{"formula": "ordered PbSnS1.5Te0.5", "sg": "#38", "xc": "r2SCAN+rVV10", "mean electron effective mass [electron masses]": 0.27}
{"formula": "MnCuGa", "sg": "P63/mmc", "case": "+2.4% biaxial strain in the (11-20) plane", "xc": "r2SCAN meta-GGA", "density of states within about 0.2 eV of the Fermi level [states/eV per atom]": 0.488, "spin polarisation near the Fermi level [%]": -53.89, "largest spin moment on one atom [μB]": 3.906, "energy relative to the unstrained cell [meV/atom]": 9.437, "mean in-plane stress, positive in tension [GPa]": 4.112}